Calculated properties

With rev-vdW-DF2, we obtain for Ru(CH2C(CH)CH2)(C6H6) adsorbed on Ru(0001) precovered with 12.6 O per nm² (1.59 nm² cell) an adsorbate net charge from Bader charge analysis of 0.46 e, a ΔΦ<sub>ads</sub> of -1.78 eV and a highest adsorbate normal-mode frequency (harmonic approximation) of 3136 cm⁻¹.